DFT results

We ran a calculation of effective masses (r2SCAN on HSE06's structure, without spin-orbit coupling) on KSr<sub>2</sub>Ta<sub>3</sub>O<sub>10</sub> [Amm2] and found that its mean hole mass is 3.32 mₑ, its density-of-states mass of the electrons is 0.88 mₑ, its electron mass in the lightest direction is 0.30 mₑ, its electrons' distance to the next band at their edge is 0.54 eV, its density-of-states mass of the holes is 8.72 mₑ and its hole mass in the lightest direction is 1.91 mₑ.